reaction Si2H6* → 2 SiH3* on Co/Si-terminated CoSi(100) precovered with 1.3 iPr-amd per nm², 1.56 nm² cell, iPr-amd: N,N'-diisopropylacetamidinate; optB88-vdW//rev-vdW-DF2 (remark: not checked against measurements; it may split as it lands); ΔE of reaction with adsorbates at infinite separation: -0.45 eV
bond-breaking step CH3OH* → CH3* + OH* on the Mo/Si-terminated (110) slab of tetragonal MoSi2; rev-vdW-DF2 (remark: not checked against measurements); ΔE of reaction with adsorbates at infinite separation: -0.75 eV
reaction C2H6* → 2 CH3* on Al/Cu-terminated η2-CuAl(001) (axes b < c < a); r²SCAN+rVV10//rev-vdW-DF2 (remark: not checked against measurements); ΔE of reaction with adsorbates at infinite separation: -0.50 eV